Calculated properties

When the band of the in-plane vibration of H bonded to three Mo (mixed with the up-and-down vibration of H bonded to three Mo; 2 modes per cell) at the reacting site after the step OH* → O* + H* (earlier: OH is adsorbed alone) on clean Mo(110) (1.1 nm² supercell) is calculated with r2SCAN+rVV10 (remark: such values missed their lab check in r2SCAN+rVV10; the product may have lower forms), the intensity-weighted band center in the harmonic approximation is 810 1/cm and the ω_harm (D in place of H) is 573 1/cm.
When a shorted capacitor of polar (Pca21) Hf0.5Zr0.5O2 (001) between Ti-ended TiN(111) electrodes (8 cation planes thick, ordered alloy, rock-salt TiN strained to fit the film, abrupt single-domain model, polarization counted from cubic fluorite, with 1/6 O removed for each outermost cation at its top interface, polarized toward the top interface) is calculated with RPBE on r2SCAN+rVV10 geometries (remark: not checked against measurements; a band edge is near the Fermi level in r2SCAN+rVV10, so carriers may spill into the film), the internal electric field along the film normal (positive along the polarization) is -2.5 MV/cm.
We ran binary-encounter-Bethe (BEB) theory on G0W0 levels//ωB97X-D3(BJ) on gaseous As(iPr)3 (name: triisopropylarsine) (remark: not checked against measurements) and found that its 70 eV total electron ionisation (EI) cross-section is 31.9 Å², its 100 eV total electron ionisation (EI) cross-section is 30.5 Å², its 200 eV total electron ionisation (EI) cross-section is 23.6 Å², its 500 eV total electron ionisation (EI) cross-section is 13.5 Å² and its 1000 eV total electron ionisation (EI) cross-section is 8.13 Å².
When a surface Hf atom (bonded to 6 O; 0.8 Å below the adsorbate-free surface's top heavy atom) beside intact adsorbed AlMe2Cl on bare monoclinic HfO2(001) (coverage 0.95 per nm²) is calculated with HSE06 ΔSCF on r2SCAN+rVV10 geometries (remark: its lab check passed, but had no case like this; the surface is metastable, as it has a lower form; a bond of the surface opens; less sure for a transition metal in a compound), the Hf 4f7/2 CLS relative to the substrate component is 0.01 eV.
When rock salt ZnO with Co on 16.7% of the cation sites (stress-free, one quasi-random Zn40Co8O48 cell) is calculated with GGA-PBEsol (remark: not checked against measurements), the a is 4.251 angstrom.
When the gas-phase reaction of InF₃ with CH₃C(O)OH to form In(CH₃C(O)O)F₂ by proton transfer and HF elimination is calculated with PW6B95-D3(BJ)//ωB97X-D3(BJ) (remark: the same calculation in ωB97M-V missed its lab check on activation energies; the saddle lies below the separated products), the singlet TS enthalpy relative to isolated reactants (T = 298 K) is -93.2 kJ/mol.
When a 5-layer stack of MoSe₂ in AbA BcB AbA BcB CaC stacking (site order: bottom to top, uppercase = anion) is calculated with LDA (remark: not checked against measurements; the LDA lacks long-range dispersion), the binding energy per interface between layers is 12.86 meV/Å^2.
We ran RPBE on a single In atom adsorbed at the B step edge (triangular microfacet) of Ru(0001) (remark: the same calculation in r2SCAN+rVV10 missed its lab check on metal adatoms) and found that its step-foot adsorption energy, E_ads = E(slab+atom) − E(slab) − E(atom) is -3.149 eV.
When oxygen vacancy in amorphous In–Zn–O (In:Zn = 2:1) (N = 168 atoms, sample 3) is calculated with HSE06 + transition-state theory with r2SCAN prefactors (remark: a learned potential made the glass; not checked against measurements; corrected for the glass's own relaxation; a lower path may be missing), the lg(D / cm² s⁻¹) at 100 °C for q = +2 is -17.3, the lg(D / cm² s⁻¹) at 200 °C for q = +2 is -13.7, the lg(D / cm² s⁻¹) at 300 °C for q = +2 is -11.5 and the lg(D / cm² s⁻¹) at 400 °C for q = +2 is -10.0.
When the gas-phase abstraction Zr(N(CH3)2)4 + CH3 → Zr(CH3NCH2)(N(CH3)2)3 + CH4 is calculated with PBE0-D3(BJ)//ωB97X-D3(BJ) (remark: the same calculation in ωB97M-V missed its lab check on transition metals' reaction enthalpies), the enthalpy change from reactants to products at 298 K is -71.7 kJ/mol.
We ran rev-vdW-DF2 on CH₃OH* → CH₂OH* + H* on Rh(111) at an hfac precoverage of 1.3 nm⁻² (1.57 nm² cell, hfac: hexafluoroacetylacetonate) and found that its transition-state C–H bond length for the bond being broken is 1.52 angstrom, its ν‡ (magnitude of the imaginary frequency, fixed slab) is 906 1/cm, its Bader charge on the adsorbate in the transition state (net) is 0.12 e and its zero-point vibrational energy correction to the forward reaction barrier is -0.17 eV.
We ran ωB97M-V/SMD//B3LYP-D4 on TS1 for Si–N bond cleavage in SiF₃-NHCH₃ (SiCN cluster model) by aqueous OH⁻ (3 further explicit waters, etchant at 1 mol/L, associative path; at this point: Si-O forms) and found that its WBI(Si–N_leaving) is 0.90, its central Si atomic charge (IAO) is 2.04 e, its net atomic charge of the leaving N from IAO population analysis is -0.91 e and its Wiberg bond order of the Si–O bond being formed is 0.06.
When an N dangling bond (backed by two Si and one Ga) near the interface of Si₃N₄ on the polar faces of Al₀.₂₅Ga₀.₇₅N (1.4 Å into the amorphous Si3N4 from interface 1, the metal face, (0001), of Al0.25Ga0.75N against Si3N4, total charge 0, reaction: N-H → bare N + H on a nearby anion) is calculated with r2SCAN + transition-state theory with a kT/h prefactor (remark: one path at one site in one model; a route with other bond changes is lower; not checked against measurements), the log₁₀ of the forward reaction rate (s⁻¹) including zero-point energy at 125 °C is -1.3, the log₁₀ of the forward reaction rate (s⁻¹) including zero-point energy at 400 °C is 4.7, the common logarithm of the zero-point-corrected back-reaction rate in s⁻¹ at 125 °C is 10.9 and the common logarithm of the zero-point-corrected back-reaction rate in s⁻¹ at 400 °C is 12.0.
When an O atom (bonded to 3 Ga at 1.83 to 1.94 Å) in amorphous gallium zinc oxide with an atomic Ga:Zn ratio of 5:1 (defect-free, melt-quenched sample 8) is calculated with r²SCAN (remark: such values missed their lab check; a learned potential made the glass; the sign means little, as η is near 1), the electric quadrupole coupling constant C_Q of the O-17 nucleus is -5.23 MHz and the quadrupole asymmetry parameter η is 0.91.
When the H₂PO₄⁻-induced splitting of the Si–N bond of the water-solvated silicon nitride cluster Si(NHSiH₃)(NH₂)₂-NHSiH₃ (explicit solvation by 3 further H2O, 1 mol dm⁻³ etchant, by an associative mechanism) is calculated with r2SCAN-D4/SMD//B3LYP-D4 (remark: this method missed its lab check), the free energy of the pre-reaction complex with respect to the isolated reactants at 25 °C is 2.3 kJ/mol, the Gibbs free energy of the first transition state (Si-O bond formation) relative to the separated reactants at 25 °C is 28.6 kJ/mol, the ΔG of the first intermediate (adduct) vs. separated reactants at 25 °C is -23.5 kJ/mol, the ΔG of TS2 vs. separated reactants (H transfer, 25 °C) is -11.0 kJ/mol, the second-intermediate free energy referenced to the free reactants (adduct, 25 °C) is -5.4 kJ/mol and the Gibbs free energy of the third intermediate (adduct) relative to the separated reactants at 25 °C is -7.1 kJ/mol.
We ran ωB97M-V//ωB97X-D3(BJ) on the gas-phase dissociative ionization e⁻ + Ti(NMe2)3(OSiH3) → Ti(NMe2)3⁺ + SiH3O + 2 e⁻ (remark: not checked against measurements) and found that its 0 K thermochemical threshold energy is 10.99 eV.